crystal & symmetry & theory & result \\
\hline
La₆Ge₃SeS₂ & C2/m, #12 & r2SCAN+rVV10 & mean Bader basin volume (La) 23.6 Å³; mean Bader basin volume (Ge) 35.9 Å³; mean Bader basin volume (Se) 33.8 Å³; mean Bader basin volume (S) 31.0 Å³ \\
V5W3O20 & P1 & r2SCAN+U & electron density of states mass 6.3 m_e; effective density of conduction states at 300 K 4e+20 per cm³; distance to the next conduction band of its spin 0.64 eV; distance to the conduction bottom of the other spin 0.05 eV; hole mass 4.3 m_e; hole density of states mass 2.5 m_e \\
RbCeSn2Br8 & P-1 & r2SCAN+U & other spins edge below the valence band top 0.41 eV; other spins edge above the conduction band bottom 0.78 eV \\
N₂O & Pnma, #62 & r2SCAN + spin-orbit coupling & valence spin splitting 0.00 meV; valence spin splitting coefficient α 0.00 eV Å; conduction spin splitting 0.00 meV; conduction spin splitting coefficient α 0.00 eV Å \\